## ZrO₂(1̄11) (monoclinic, hydroxylated, bridging OH at 4.5 nm⁻²), surface O atom (bonded to H and Zr, and to C of the adsorbate; 0.8 Å above the adsorbate-free surface's top heavy atom) beside intact adsorbed MeCHO, 0.75 nm⁻² coverage
r2SCAN ΔSCF on r2SCAN+rVV10 geometries results
remark: its lab check passed, but had no case like this; a bond of the surface opens
O 1s core-level binding energy (CLBE, from the surface's pre-adsorption vacuum level, aligned to one measured peak): 537.77 eV
XPS chemical shift of O 1s from the substrate component: 3.11 eV
initial-state contribution to the substrate-referenced oxygen 1s binding-energy shift: 1.76 eV
final-state relaxation term in BE(O 1s) − BE(substrate O 1s): 1.35 eV

## hydroxylated monoclinic HfO₂(1̄11) surface (2.3 terminal OH/nm², 2.3 bridging OH/nm²), surface O atom (bonded to 2 H and Hf; donating an H bond to Cl; 0.1 Å above the adsorbate-free surface's top heavy atom) beside reacted GeCl4 (split into Cl3Ge (on Hf and O) and Cl (on Hf)), 0.76 nm⁻² coverage
PBEsol ΔSCF on r2SCAN+rVV10 geometries results
remark: its lab check passed, but had no case like this; other products may be lower
O 1s core-level binding energy (CLBE, from the surface's pre-adsorption vacuum level, aligned to one measured peak): 538.69 eV
XPS chemical shift of O 1s from the substrate component: 3.35 eV

## bare a-Al₂O₃, surface O atom (bonded to 2 Al, and to B of the adsorbate; 0.2 Å above the adsorbate-free surface's top heavy atom; one of 2 alike) beside reacted BCl3 (split into BCl2 (on Al and O) and Cl (on Al)), 0.90 nm⁻² coverage
HSE06 ΔSCF on r2SCAN+rVV10 geometries results
remark: its lab check passed, but had no case like this; one small patch, and a learned potential made the glass; other products may be lower
O 1s core-level binding energy (CLBE, from the surface's pre-adsorption vacuum level, aligned to one measured peak): 538.09 eV
XPS chemical shift of O 1s from the substrate component: 1.27 eV

## silanol-terminated SiO₂ (α-cristobalite, (101) face) with 4.9 single ≡Si–OH sites per nm², surface O atom (bonded to Si, and to Si of the adsorbate; level with the adsorbate-free surface's top heavy atom) beside the adsorbed product of the step O-SiMe2(OMe)* + O3 → O-SiMe(OMe)(OOOMe)* (earlier: SiMe2(OMe)2 binds at O-H and loses OMe as MeOH), 0.61 nm⁻² coverage
r2SCAN ΔSCF on r2SCAN+rVV10 geometries results
remark: its lab check passed, but had no case like this; the product may have lower forms
O 1s core-level binding energy (CLBE, from the surface's pre-adsorption vacuum level, aligned to one measured peak): 538.08 eV
XPS chemical shift of O 1s from the substrate component: 0.10 eV
initial-state contribution to the substrate-referenced oxygen 1s binding-energy shift: 0.05 eV
final-state relaxation term in BE(O 1s) − BE(substrate O 1s): 0.05 eV